Simulation summary

Within optB88-vdW//r2SCAN+rVV10, the reaction C3H9OSi* + H2 → C3H10OSi + H* at a full inhibitor layer of (dimethylamino)trimethylsilane (bound by SiMe3(NMe2) + H* → SiC3H9* + C2H7N; 2.5 per nm²) on amorphous HfO2 surface with an OH density of 6.7 nm⁻² (lateral cell area: 1.19 nm²) (remark: r2SCAN+rVV10 missed its lab check on layers' densities and losses; one patch of a glass that a learned potential made) is found to have an activation barrier from the adsorbed state of 1.75 eV, an E_TS relative to the separated reactants of 1.58 eV, a reaction energy to the adsorbed products, relative to the separated reactants of 1.57 eV, a reaction energy between isolated reactants and isolated products of 2.15 eV and a by-product desorption energy of 0.58 eV.
The reaction O-InMe2* + H → O-InMe(CH2)* + H2 (hydrogen abstraction by a radical; following O-H* + InMe3 → O-InMe2* + CH4; the grafted In is bonded to one O and one OH of the surface) on (101) face of α-cristobalite (SiO2) bearing 4.9 single silanols (≡Si–OH) per square nanometre (periodic cell with a 1.63 nm² cross section) was studied in RPBE//r2SCAN+rVV10 (remark: not checked against measurements), where its activation energy from the adsorbed state equals 0.26 eV, its TS energy relative to isolated reactants equals 0.30 eV, its back-reaction barrier from the surface-bound products equals 0.36 eV and its overall activation energy (maximum energy increase from any state to any later state, including desorption) equals 0.30 eV.
The reaction [C5HF6O2]* + Ru(tmm)(CO)3 → [C5HF6O2]Ru(tmm)(CO)2* + CO (Ru(tmm)(CO)3 = tricarbonyl(trimethylenemethane)ruthenium) at a full inhibitor layer of hexafluoroacetylacetone (enol) (bound by Hhfac → C5HO2F6* + ½ H2; 2.8 per nm²) on clean TiN(100) (lateral cell area: 1.78 nm²) was studied in optB88-vdW//r2SCAN+rVV10 (remark: not checked against measurements; from a constrained structure, not a true saddle; its electronic state is in doubt), where its activation barrier from the adsorbed state equals 5.87 eV.
Within rev-vdW-DF2//r2SCAN+rVV10, the ligand transfer F* + AlCl(CH3)2 → CH3* + AlFCl(CH3), which hands CH3 to a top Zn atom (originally bonded to 5 F) on (110)-oriented ZnF2 surface (lateral cell area of 1.65 nm²) (remark: r2SCAN+rVV10 missed its lab check on barriers; a higher saddle may lie on the way) is found to have an activation energy from the adsorbed state of 0.02 eV, a transition state energy with respect to the separated reactants of -1.76 eV, an energy barrier of the back reaction from the adsorbed products of 0.03 eV and an overall energy barrier, desorption included (largest energy rise from any state to any later state) of 1.92 eV.
The etch step (*Si)2(*SiH)Si(OH) + H2O(g) → (*Si)2Si(OH)2 + *SiH2 (H2O breaking the Si-Si dimer bond) on Si(100)-(2×1) with mixed OH/H termination, one OH and one H on every dimer, all OH on a common side of the row (lateral cell area of 1.18 nm²) was studied in rev-vdW-DF2//r2SCAN+rVV10 (remark: r2SCAN+rVV10 missed its lab check on barriers), where its activation energy from the adsorbed state equals 1.42 eV, its transition state energy with respect to the separated reactants equals 0.80 eV and its reverse barrier equals 1.69 eV.
The reaction SiH3(g) + Cl* → SiH3Cl(g) (abstraction by a radical) at a surface Ge atom next to Si on chlorine-passivated silicon (001) surface with 2×1 periodicity (2.36 nm² slab cell) was studied in r2SCAN+rVV10 (remark: this method missed its lab check on barriers; no saddle was found), where its activation barrier relative to the start of the reaction pathway equals 0.00 eV and its overall activation energy, largest rise from any state to a later one, with desorption included equals 0.25 eV.
The reaction N-H* + Mo(cht)(CO)3 → N-Mo(CO)3(cht·H)* (Mo(cht)(CO)3 = tricarbonyl(cycloheptatriene)molybdenum) on a-Si3N4 surface bearing 4.3 NH2 groups and 4.3 NH groups per nm² (lateral cell area: 1.16 nm²) was studied in optB88-vdW//r2SCAN+rVV10 (remark: r2SCAN+rVV10 missed its lab check on barriers; a higher saddle may lie on the way; a lower path may exist; its edge-sharing tetrahedra may be unusually reactive; one patch of a glass that a learned potential made; the slab has a lower form), where its activation barrier from the adsorbed state equals 1.67 eV and its E_TS relative to the separated reactants equals 0.67 eV.
Within r2SCAN+rVV10, the reaction N-AlMeCl* + NH2 → N-AlCl(CH2)* + NH3 (hydrogen abstraction by a radical; following N-H* + AlMe2Cl → N-AlMeCl* + CH4; the grafted Al is bonded to one N and one NH2 of the surface) on NH2/H-terminated AlN(10-10) (one NH2 per surface Al, one H per surface N) (periodic cell with a 0.93 nm² cross section) (remark: not checked against measurements) is found to have an activation energy from the adsorbed state of 0.14 eV, a TS energy relative to isolated reactants of -0.09 eV, a back-reaction barrier from the surface-bound products of 0.66 eV and an overall activation energy (maximum energy increase from any state to any later state, including desorption) of 0.28 eV.
Within r2SCAN+rVV10, the reaction AsH3 → AsH2* + H* (with the H going to the surface's O) on amorphous Al2O3 surface with an OH density of 7.2 nm⁻² (lateral cell area: 1.11 nm²) (remark: this method missed its lab check on barriers; a lower path may exist; one patch of a glass that a learned potential made; the slab has a lower form) is found to have an activation barrier from the adsorbed state of 1.29 eV and an E_TS relative to the separated reactants of 0.88 eV.
The reaction C6H6N* + H* → aniline at a full inhibitor layer of aniline (bound by aniline + OH* → C6H6N* + H2O; 2.7 per nm²) on amorphous MoO3 with 4.1 OH/nm² (model of the native oxide on Mo) (lateral cell area: 1.46 nm²) was studied in HSE06-D3(BJ)//r2SCAN+rVV10 (remark: r2SCAN+rVV10 missed its lab check on layers' densities and losses; from a constrained structure, not a true saddle; one patch of a glass that a learned potential made), where its activation energy (E_act) equals 0.93 eV.
The reaction O-H* + Hf(NO3)4 → O-Hf(NO3)3* + HNO3 on amorphous Ta2O5 surface with an OH density of 4.7 nm⁻² (lateral cell area: 1.27 nm²) was studied in ωB97M-V//r2SCAN+rVV10 (remark: r2SCAN+rVV10 missed its lab check on barriers; one patch of a glass that a learned potential made; the saddle may be that of another motion; the slab has a lower form), where its activation barrier from the adsorbed state equals 1.43 eV and its E_TS relative to the separated reactants equals -1.18 eV.
The reaction SiH3(NSi2H6) → SiH3* + NSi2H6* on bare copper(111) (lateral cell area: 0.88 nm²) was studied in rev-vdW-DF2//r2SCAN+rVV10 (remark: r2SCAN+rVV10 missed its lab check on barriers), where its activation barrier from the adsorbed state equals 0.84 eV and its E_TS relative to the separated reactants equals 0.26 eV.